First-principles data

Crystal & Space group & Case & Method & Result \\
\hline
CsCr5S8 & C2/m & - & r2SCAN & calculated density 3.99 g/cm3; signed distance to the hull of all other phases (positive above) -26 meV/atom; cohesive energy per atom 4.14 eV/atom \\
HoRh$_{2}$ & Fd$\bar{3}$m & - & r2SCAN & calculated density 11.86 g/cm3; signed distance to the hull of all other phases (positive above) -76 meV/atom; density of states at the Fermi level 0.48 per eV per atom \\
BeGa$_{32}$Sn$_{8}$Sb$_{16}$Te$_{8}$ & P1 & no spin & r2SCAN+rVV10 & calculated density 5.51 g/cm3; cohesive energy per atom 3.13 eV/atom \\
KFeCl$_{4}$ & Pnna & - & r2SCAN+U+rVV10 & calculated density 2.35 g/cm3; signed distance to the hull of all other phases (positive above) -37 meV/atom \\